Q: What does r2SCAN give for the (101) Zr3Si surface (space group No. 86)?
A: The γ_surf is 1.85 J/m^2.